DFT results

amorphous indium zinc oxide with an atomic In:Zn ratio of 1:3, O atom (bonded to 1 In and 3 Zn; 3.58 Å from the defect) at an O vacancy (charge +2; the missing O was bonded to 4 Zn; nearest metals Zn at 2.4 Å, Zn at 2.5 Å, Zn at 2.5 Å, Zn at 2.6 Å and Zn at 2.8 Å) | LAK on r2SCAN geometries (remark: such values missed their lab check; a learned potential made the glass) | ¹⁷O NMR quadrupolar coupling parameter C_Q 2.88 MHz
amorphous SiO2 with 4.1 OH per nm², reaction AlMe2(OiPr) → AlC4H10O* + CH3* (AlMe2(OiPr) = isopropoxodimethylaluminium), 1.45 nm² cell | r2SCAN+rVV10 (remark: not checked against measurements; one patch of a glass that a learned potential made; the slab has a lower form) | ΔE_rxn (separated reactants → adsorbed products) -2.13 eV
amorphous In-Ga-Zn oxide (In:Ga:Zn = 4:2:3), O atom (bonded to 2 In and 1 Zn; to 3 In and 1 Zn without the defect; 3.25 Å from the defect) at interstitial H (charge -1; as H on metal; nearest metals In at 1.8 Å, Zn at 1.8 Å, Ga at 2.8 Å, In at 2.9 Å and Zn at 3.0 Å) | LAK on r2SCAN geometries (remark: such values missed their lab check; a learned potential made the glass; usually not the lowest form at this charge) | ¹⁷O NMR quadrupolar coupling parameter C_Q 2.21 MHz
aluminium nitride (AlN), Co on the Al site (CoAl), neutral, 4 unpaired electrons | r2SCAN + T-matrix (remark: not checked against measurements; leaves out scattering by the defect's spin or reorientation) | ν_res for phonon scattering 4.7 THz
non-crystalline Ta₂O₅ with 4.7 surface OH groups per square nanometer, reaction O-H* + Ru(acac)3 → O-Ru(acac)2* + Hacac (Ru(acac)3 = tris(acetylacetonato)ruthenium), 1.27 nm² cell | r2SCAN+rVV10 (remark: this method missed its lab check on barriers; crowded by its periodic images; one patch of a glass that a learned potential made; the slab has a lower form) | E_TS − E_IS, with the adsorbed state as initial state (IS) 1.73 eV | transition-state energy relative to the separated reactants -0.20 eV
amorphous InGaZnO4 of low density (5.24 g/cm³), O atom (bonded to 1 In and 2 Zn at 1.80 to 2.12 Å), defect-free, quenched sample 6 | r²SCAN (remark: such values missed their lab check; a learned potential made the glass; the sign means little, as η is near 1) | ¹⁷O NMR quadrupolar coupling parameter C_Q 2.60 MHz | η_Q 0.97
substitutional I at a lattice site 4.6 Å below the stepped Ir(211) surface | rev-vdW-DF2 | z(I) − z(top atoms of clean surface) -4.53 angstrom | off-site displacement of I 0.06 angstrom | minimum I–Ir interatomic distance 2.77 angstrom | I Bader charge 0.55 e | largest host-lattice atomic displacement u_max 0.11 angstrom
Si(111) whose top-layer Si atoms each carry one H, etch step (*Si)2SiF2 + HF(g) + H2O(g) → (*Si)SiF3 + *SiH + H2O(g) (HF breaking the Si-Si back bond, with H2O as the proton's relay; once the site has reacted with 1 HF), 1.15 nm² cell | r2SCAN+rVV10 (remark: this method missed its lab check on barriers; a lower path may exist) | forward activation barrier starting from the adsorbed reactant 1.31 eV | transition-state energy relative to the separated reactants 0.53 eV | transition-state energy relative to the adsorbed products 2.00 eV
monoclinic hafnium(IV) oxide (space group P2₁/c), Cr on the Hf site (CrHf), charge +2, spin 1, about C1 symmetry, nucleus: O with 3 Hf at 2.17 to 2.41 Å and 1 Cr at 2.18 Å, 2.18 Å from the atom with the most spin | DD-PBE0 on HSE06 geometries (remark: a lower, rearranged state exists) | ¹⁷O A_iso -3.61 MHz | ¹⁷O dipolar hyperfine coupling T (A∥ = a_iso + 2T) -4.72 MHz | e²qQ/h for ¹⁷O -2.40 MHz | spin density integrated over the atom's Voronoi cell 0.047 electrons
hydrogen-passivated Si₀.₅Ge₀.₅(100)-2×1 surface (one H on each dimer atom), N atom (in C9H24HfN3; bonded to 2 C and Hf; one of 3 alike) of the adsorbed product of the step Si-H* + Hf(NEtMe)4 → Si-Hf(NEtMe)3* + HNEtMe, coverage 0.82 per nm² | PBEsol ΔSCF on r2SCAN+rVV10 geometries (remark: not checked against measurements; one random arrangement of the alloy; the product may have lower forms) | ΔBE(N 1s) relative to N bonded to 2 C and 1 Hf in Hf(NEtMe)4(g) -0.08 eV
amorphous TiO2 with 4.1 OH per nm², reaction OH* + BuPO3H2 → O2P(OH)Bu* + H2O (BuPO3H2 = butylphosphonic acid), 1.46 nm² cell | ωB97M-V//r2SCAN+rVV10 (remark: not checked against measurements; one patch of a glass that a learned potential made; other bonds change too; the path is probably at a poor site) | ΔE_rxn (separated reactants → adsorbed products) -1.69 eV | overall energy change of reaction from isolated reactants to isolated products -1.49 eV | gaseous product desorption energy 0.21 eV
elemental ruthenium (Ru) (space group P6₃/mmc), (202̄1) surface plane, unreconstructed, terrace ending in a close pair of planes, vicinal to (10-11), second lowest-energy edge termination in PBEsol, whose least coordinated atom is Ru with 6 neighbours | LDA on rescaled PBEsol geometries (remark: not checked against measurements) | surface energy 4.02 J/m²